According to rSCAN, WZ indium arsenide has a lowest q = 0 optical phonon frequency ν_opt (minus sign if imaginary) of 42.72 cm⁻¹.